DFT results

Q: What does r²SCAN give for neutral interstitial H (H(i)) in orthorhombic CuFe2S3 (copper iron sulfide) (space group Pnma) (24-atom simulation cell, with respect to the elemental phases) (remark: doubtful: the cells may be in different spin or electronic states, so their differences needn't come from the stated change)?
A: The E_form is -2.16 eV.

Q: What does HSE give for a neutral vacant Pd site (Va(Pd)) in tetragonal intermetallic Pt6PdSn (space group P4/mmm) (32-atom simulation cell, with respect to the elemental phases) (remark: doubtful: it includes the strain energy of another functional's geometry)?
A: The E_form is 1.12 eV.

Task: estimate the PET-OMat-S (machine-learned potential) result for a neutral vacant Ni site (Va(Ni)) (4-fold site) in cubic AuNi5Se8 (gold nickel selenide) (space group F-43m) (28-atom simulation cell, with respect to the elemental phases).
Answer: E_form 0.49 eV

Task: estimate the GGA-PBEsol result for a neutral Mg vacancy in MgMoF5 (space group C2/c) (28-atom cell, from the pure elements) (remark: not the ground state).
Answer: E_form 3.93 eV

Task: estimate the WC result for a neutral Sc vacancy (site 4 of 4) in Sc4InGaN6 (space group Pmm2) (24-atom cell, from the pure elements) (remark: doubtful: it includes the strain energy of another functional's geometry).
Answer: E_form 9.62 eV

Task: estimate the HSE result for a neutral vacant Si site (Va(Si)) (next to 3 Co, 4 Hf, 1 Si and 1 Zr) in orthorhombic Hf2ZrCo2Si3 (hafnium zirconium cobalt silicide) (space group Cmcm) (48-atom simulation cell, with respect to the elemental phases) (remark: doubtful: it includes the strain energy of another functional's geometry).
Answer: E_form 3.61 eV

Task: estimate the GGA-PBEsol result for a neutral Au-on-Al antisite in AuAg4Al (space group Cmmm) (36-atom cell, from the pure elements).
Answer: E_form 0.46 eV

Task: estimate the HSE result for a neutral Ta vacancy (3-fold site) in Ta4B3Sn (space group P63/mmc) (48-atom cell, from the pure elements) (remark: doubtful: it includes the strain energy of another functional's geometry).
Answer: E_form 3.90 eV

Task: estimate the r²SCAN result for a neutral Co-on-Ni antisite defect (Co(Ni)) in trigonal intermetallic CoNi2Ga6 (space group P-3m1) (36-atom simulation cell, with respect to the elemental phases).
Answer: E_form 0.65 eV

Task: estimate the r2SCAN+D3(BJ)-ATM result for a neutral native K interstitial (K(i)) in trigonal KGeVCl6 (space group P312) (27-atom simulation cell, with respect to the elemental phases).
Answer: E_form -2.83 eV

Q: What does GGA-PBEsol give for a neutral vacant La site (Va(La)) in tetragonal La2Zn3GaGe4 (lanthanum zinc gallium germanide) (space group P-4m2) (30-atom simulation cell, with respect to the elemental phases) (remark: doubtful)?
A: The E_form is 2.93 eV.

Task: estimate the SOGGA result for a neutral native O interstitial (O(i)) in tetragonal RbO8 (rubidium oxide) (space group P4/mmm) (36-atom cell, O-rich growth conditions) (remark: doubtful: it includes the strain energy of another functional's geometry).
Answer: E_form 2.39 eV

Task: estimate the HSE result for a neutral Sb-on-Ga antisite (site 1 of 3) in InGa3Al2Sb6 (space group C2) (36-atom cell, from the pure elements) (remark: doubtful: it includes the strain energy of another functional's geometry).
Answer: E_form 2.05 eV

Q: What does rMS-RPBEl give for a neutral vacant Sb site (Va(Sb)) in hexagonal Sc10In3Sb3 (scandium indium antimonide) (space group P-62m) (32-atom simulation cell, with respect to the elemental phases) (remark: doubtful: it includes the strain energy of another functional's geometry)?
A: The E_form is 3.76 eV.

Task: estimate the GGA-PBEsol result for a neutral Au-on-Bi antisite defect (Au(Bi)) in cubic AuBiAs (gold bismuth arsenide) (space group P2_13) (24-atom simulation cell, with respect to the elemental phases).
Answer: E_form 1.01 eV

Q: What does r2SCAN-L give for a neutral Mg-on-Ti antisite defect (Mg(Ti)) in tetragonal intermetallic MgTiZn6 (space group P4/mmm) (32-atom simulation cell, with respect to the elemental phases) (remark: doubtful: it includes the strain energy of another functional's geometry)?
A: The E_form is 0.59 eV.